Computed values

When Ca2Ag3Sn5 [Cmc2_1] is calculated with r²SCAN, the average Bader charge of Ca is 1.39 e, the average Bader charge of Ag is -0.58 e and the average Bader charge of Sn is -0.21 e.
When CrRh5Zn4 [P4/mmm] is calculated with r²SCAN, the average Bader charge of Cr is 0.99 e, the average Bader charge of Rh is -0.56 e and the average Bader charge of Zn is 0.45 e.
When C2H2N10Rb2 [P2_1/c] is calculated with r²SCAN+rVV10, the average Bader charge of Rb is 0.88 e, the average Bader charge of C is 1.49 e, the average Bader charge of N is -0.56 e and the average Bader charge of H is 0.44 e.
When C18H16BrFO2 [P1] is calculated with r²SCAN+rVV10, the average Bader charge of C is 0.12 e, the average Bader charge of H is 0.07 e, the average Bader charge of O is -1.19 e, the average Bader charge of Br is -0.09 e and the average Bader charge of F is -0.68 e.
We ran r²SCAN+rVV10 on Cs2ZrAg2Po4 [C222] and found that its average Bader charge of Cs is 0.76 e, its average Bader charge of Zr is 1.59 e, its average Bader charge of Ag is -0.05 e and its average Bader charge of Po is -0.75 e.
When KTaS4 [C2/c] is calculated with r²SCAN+rVV10, the average Bader charge of K is 0.84 e, the average Bader charge of Ta is 2.18 e and the average Bader charge of S is -0.76 e.
We ran r²SCAN+rVV10 on RbK3Na2Cl6 [C2/m] and found that its average Bader charge of Rb is 0.83 e, its average Bader charge of K is 0.85 e, its average Bader charge of Na is 0.89 e and its average Bader charge of Cl is -0.86 e.
When Zr5B2Te [I4/mcm] is calculated with r²SCAN, the average Bader charge of Zr is 1.07 e, the average Bader charge of B is -1.77 e and the average Bader charge of Te is -1.81 e.
When Cr4PuSe8 [R-3m] is calculated with r²SCAN, the average Bader charge of Cr is 1.25 e, the average Bader charge of Pu is 1.78 e and the average Bader charge of Se is -0.85 e.
We ran r²SCAN+rVV10 on C12H20Cl2N2OPt [P-1] and found that its average Bader charge of N is -1.05 e, its average Bader charge of H is 0.10 e, its average Bader charge of Pt is 0.63 e, its average Bader charge of C is 0.15 e, its average Bader charge of O is -1.16 e and its average Bader charge of Cl is -0.56 e.
We ran r²SCAN+rVV10 on LiAlPo2 [I-42d] and found that its average Bader charge of Li is 0.87 e, its average Bader charge of Al is 1.81 e and its average Bader charge of Po is -1.34 e.
When SrGa2Bi2 [P2/m] is calculated with r²SCAN+rVV10, the average Bader charge of Sr is 1.39 e, the average Bader charge of Ga is 0.22 e and the average Bader charge of Bi is -0.92 e.
We ran r²SCAN on NbCrMn [Imma] and found that its average Bader charge of Nb is 0.75 e, its average Bader charge of Cr is -0.25 e and its average Bader charge of Mn is -0.50 e.
We ran r²SCAN+rVV10 on C6H14N4 [C2/c] and found that its average Bader charge of C is 0.63 e, its average Bader charge of H is 0.05 e and its average Bader charge of N is -1.10 e.
We ran r²SCAN on La3Ni3Ir [Cmcm] and found that its average Bader charge of La is 1.20 e, its average Bader charge of Ni is -0.74 e and its average Bader charge of Ir is -1.35 e.
When La3Cu2Ag4 [C2/m] is calculated with r²SCAN, the average Bader charge of La is 1.48 e, the average Bader charge of Cu is -0.59 e and the average Bader charge of Ag is -0.81 e.